{"compound": "ordered Hf0.25Ti0.75N", "space_group": "Pm-3m, #221", "system": "neon interstitial (Ne_i)", "method": "r²SCAN", "volume change on inserting one Ne atom [Å^3]": 16.9, "Ne-induced change in net cell magnetic moment (one atom added) [μ_B]": 0.00}
{"compound": "TaRu3", "space_group": "P-6m2, #187", "system": "neon interstitial (Ne_i)", "method": "r²SCAN", "volume change on inserting one Ne atom [Å^3]": 18.5, "Ne-induced change in net cell magnetic moment (one atom added) [μ_B]": 0.00}
{"compound": "ZrNbAl6", "space_group": "P4/mmm, #123", "system": "neon interstitial (Ne_i)", "method": "r²SCAN", "volume change on inserting one Ne atom [Å^3]": 18.9, "Ne-induced change in net cell magnetic moment (one atom added) [μ_B]": 0.00}
{"compound": "Ni2GeSi", "space_group": "P21/m", "system": "interstitial Ne", "method": "r²SCAN", "volume change on inserting one Ne atom [Å^3]": 21.1, "Ne-induced change in net cell magnetic moment (one atom added) [μ_B]": 0.00}
{"compound": "Co14Al", "space_group": "P4_2/mnm, #136", "system": "neon interstitial (Ne_i)", "method": "r²SCAN", "volume change on inserting one Ne atom [Å^3]": 18.9, "Ne-induced change in net cell magnetic moment (one atom added) [μ_B]": -0.40}
{"compound": "Y4CoGa12", "space_group": "Im-3m, #229", "system": "neon interstitial (Ne_i)", "method": "r²SCAN", "remark": "with one Ga atom pushed out of its site", "volume change on inserting one Ne atom [Å^3]": 30.3}